| compound | symmetry | case | theory | remark | ¹⁷O A_iso [MHz] | axial component of the ¹⁷O hyperfine tensor, (A∥ − A_iso)/2 [MHz] | ¹⁷O C_Q [MHz] | η_EFG | N↑ − N↓ in the atom's Voronoi cell [electrons] | atomic s spin population ρ_s (PAW sphere) [electrons] |
|---|---|---|---|---|---|---|---|---|---|---|
| HfO2 | Pca21 | Mg on Hf's site next to Mg on Hf's site, charge -1, spin 1/2, about C1 symmetry, nucleus: O with 3 Hf at 2.12 to 2.21 Å and 1 Mg at 2.16 Å, 2.99 Å from the atom with the most spin | HSE06 | this charge is never the stable one; the electron may be partly the host's own | -3.21 | -3.60 | 1.22 | 0.54 | 0.019 | 0.001 |